Calculated properties

Q: What does r²SCAN give for a N3≡Ga• dangling bond near the Si3N4/Al0.25Ga0.75N polar-face interfaces (0.6 Å into the Al0.25Ga0.75N from interface 1, the metal face, (0001), of Al0.25Ga0.75N against Si3N4, total charge 0, reaction: Ga-H → bare Ga + H on a nearby anion) (remark: one path at one site in one model; a route with other bond changes is lower; not checked against measurements)?
A: The activation energy of the forward reaction is 2.54 eV.